DFT results

monoclinic Ca₄Mg₄SeSTe₆ (Pm) by r²SCAN → D_calc 3.441 g cm⁻³, average distance from each atom to its closest neighbor 2.685 angstrom, a-axis lattice constant 6.478 angstrom, lattice parameter b 9.744 angstrom, length of lattice vector c 8.670 angstrom, β (conventional cell) 90.24 deg
tetragonal SrZn₂SnSi (I4mm) by r²SCAN → D_calc 5.574 g cm⁻³, average distance from each atom to its closest neighbor 2.738 angstrom, a-axis lattice constant 4.501 angstrom, length of lattice vector c 10.74 angstrom, average nearest-neighbor distance at the 5-coordinate Sn site 2.700 angstrom
tetragonal CuAg (P4/nmm) by r²SCAN → D_calc 9.899 g cm⁻³, average distance from each atom to its closest neighbor 2.585 angstrom, a-axis lattice constant 2.811 angstrom, length of lattice vector c 7.276 angstrom, average nearest-neighbor distance at the 12-coordinate Cu site 2.661 angstrom [experiment: CuAg (amorphous): density 9.75 g/cm³ (metallic glass)]
orthorhombic Al₅PAs₂Sb₂ (Imm2) by HSE06 → D_calc 3.743 g cm⁻³, average distance from each atom to its closest neighbor 2.496 angstrom, a-axis lattice constant 4.124 angstrom, lattice parameter b 4.125 angstrom, length of lattice vector c 29.17 angstrom, average nearest-neighbor distance at the 4-coordinate Al site 2.528 angstrom
monoclinic VZnBr₄ (C2/m) by r2SCAN+D3(BJ) (remark: not the ground state) → D_calc 4.773 g cm⁻³, average distance from each atom to its closest neighbor 2.617 angstrom, a-axis lattice constant 13.95 angstrom, lattice parameter b 3.765 angstrom, length of lattice vector c 6.525 angstrom, β (conventional cell) 117.8 deg
tetragonal CuSiP₂ (I4̄2d) by r²SCAN → D_calc 3.597 g cm⁻³, average distance from each atom to its closest neighbor 2.256 angstrom, a-axis lattice constant 5.259 angstrom, length of lattice vector c 10.26 angstrom, average nearest-neighbor distance at the 4-coordinate Si site 2.262 angstrom
orthorhombic TaMoAs₂ (Imm2) by r²SCAN → D_calc 10.55 g cm⁻³, average distance from each atom to its closest neighbor 2.579 angstrom, a-axis lattice constant 3.376 angstrom, lattice parameter b 3.430 angstrom, length of lattice vector c 11.60 angstrom, average nearest-neighbor distance at the 6-coordinate Mo site 2.574 angstrom
rock-salt CdS, ε_biax = -1% in the (110) plane by HSE06 → D_calc 5.985 g cm⁻³, average distance from each atom to its closest neighbor 2.699 angstrom, shortest S–neighbor distance in the first coordination shell 2.699 angstrom, longest S bond length in the first coordination shell 2.725 angstrom, strain perpendicular to the (110) plane 0.883 % [experiment: unstrained CdS (phase not stated): density 4.82 g/cm³ (single crystal, hexagonal, class 6mm)]
monoclinic KAgZn₃O₄ (Cm) by r²SCAN → D_calc 5.580 g cm⁻³, average distance from each atom to its closest neighbor 2.050 angstrom, a-axis lattice constant 11.91 angstrom, lattice parameter b 3.296 angstrom, length of lattice vector c 8.448 angstrom, β (conventional cell) 133.1 deg
tetragonal AgCuGa₂Se₄ (I4̄2m) by r²SCAN → D_calc 5.586 g cm⁻³, average distance from each atom to its closest neighbor 2.442 angstrom, a-axis lattice constant 5.624 angstrom, length of lattice vector c 11.78 angstrom, average nearest-neighbor distance at the 4-coordinate Se site 2.477 angstrom
Sr2FeAgO6 (R-3) by PBEsol → D_calc 6.034 g cm⁻³, average distance from each atom to its closest neighbor 2.009 angstrom, a-axis lattice constant 5.596 angstrom, length of lattice vector c 13.24 angstrom, average nearest-neighbor distance at the 6-coordinate Ag site 2.106 angstrom
trigonal TaRe₂S₅Se (P3m1) by rVV10 → D_calc 7.591 g cm⁻³, average distance from each atom to its closest neighbor 2.461 angstrom, a-axis lattice constant 3.342 angstrom, length of lattice vector c 17.92 angstrom, average nearest-neighbor distance at the 6-coordinate Re site 2.458 angstrom
rhombohedral MgY₂HfO₆ (R3̄) by HSE06 → D_calc 6.266 g cm⁻³, average distance from each atom to its closest neighbor 2.110 angstrom, a-axis lattice constant 5.600 angstrom, length of lattice vector c 13.95 angstrom, average nearest-neighbor distance at the 3-coordinate Y site 2.210 angstrom
monoclinic ScBi₂AsSe₄Te₂ (Cm) by r2SCAN+D3(BJ) → D_calc 6.530 g cm⁻³, average distance from each atom to its closest neighbor 2.775 angstrom, a-axis lattice constant 19.72 angstrom, lattice parameter b 4.028 angstrom, length of lattice vector c 7.142 angstrom, β (conventional cell) 96.25 deg
rhombohedral MgZnC₂N₄ (R3̄m), periodic 2/2 multilayer by r²SCAN → D_calc 3.289 g cm⁻³, average distance from each atom to its closest neighbor 1.466 angstrom, a-axis lattice constant 3.248 angstrom, length of lattice vector c 56.30 angstrom, average nearest-neighbor distance around Mg (CN = 6) 2.189 angstrom, average nearest-neighbor distance around Zn (CN = 6) 2.178 angstrom
monoclinic TaW₂CN₂ (Cm) by r²SCAN → D_calc 15.60 g cm⁻³, average distance from each atom to its closest neighbor 2.184 angstrom, a-axis lattice constant 7.592 angstrom, lattice parameter b 2.910 angstrom, length of lattice vector c 5.798 angstrom, β (conventional cell) 102.0 deg
LaInSi2 (P-3m1) by r²SCAN → D_calc 5.411 g cm⁻³, average distance from each atom to its closest neighbor 2.728 angstrom, a-axis lattice constant 4.317 angstrom, length of lattice vector c 11.79 angstrom, average nearest-neighbor distance at the 4-coordinate In site 2.695 angstrom
rhombohedral Ga₂AlAs₂Sb₅ (R3m) by r²SCAN → D_calc 5.113 g cm⁻³, average distance from each atom to its closest neighbor 2.671 angstrom, a-axis lattice constant 4.676 angstrom, length of lattice vector c 47.61 angstrom, average nearest-neighbor distance at the 4-coordinate As site 2.695 angstrom
rhombohedral TaW₃Mo₃Al (R3) by r²SCAN → D_calc 13.63 g cm⁻³, average distance from each atom to its closest neighbor 2.574 angstrom, a-axis lattice constant 7.122 angstrom, length of lattice vector c 8.717 angstrom, average nearest-neighbor distance at the 14-coordinate W site 2.925 angstrom
BC8 Si, uniaxial [001] strain of -1.5% by r²SCAN → D_calc 2.570 g cm⁻³, average distance from each atom to its closest neighbor 2.313 angstrom, shortest Si–neighbor distance in the first coordination shell 2.313 angstrom, longest Si bond length in the first coordination shell 2.392 angstrom, average transverse strain 0.257 % [experiment: Si (Si-III (gamma), cubic, Ia-3): density 2.559 g/cm³ (metastable, after pressure release)]
rhombohedral In₂Al₅Sb₄As₃ (R3m) by r²SCAN → D_calc 4.534 g cm⁻³, average distance from each atom to its closest neighbor 2.566 angstrom, a-axis lattice constant 4.307 angstrom, length of lattice vector c 73.62 angstrom, average nearest-neighbor distance at the 4-coordinate Sb site 2.675 angstrom
HfV2O (Cmmm) by r²SCAN → D_calc 9.324 g cm⁻³, average distance from each atom to its closest neighbor 2.101 angstrom, a-axis lattice constant 4.456 angstrom, lattice parameter b 7.996 angstrom, length of lattice vector c 2.963 angstrom, average nearest-neighbor distance at the 2-coordinate V site 2.058 angstrom
orthorhombic HfPb₂GeO₈ (Immm) by r²SCAN → D_calc 8.800 g cm⁻³, average distance from each atom to its closest neighbor 1.988 angstrom, a-axis lattice constant 6.426 angstrom, lattice parameter b 6.820 angstrom, length of lattice vector c 6.834 angstrom, average nearest-neighbor distance at the 6-coordinate Pb site 2.159 angstrom
Fe2Pd2Al (R-3m) by r²SCAN → D_calc 8.564 g cm⁻³, average distance from each atom to its closest neighbor 2.555 angstrom, a-axis lattice constant 4.187 angstrom, length of lattice vector c 13.47 angstrom, average nearest-neighbor distance at the 8-coordinate Pd site 2.627 angstrom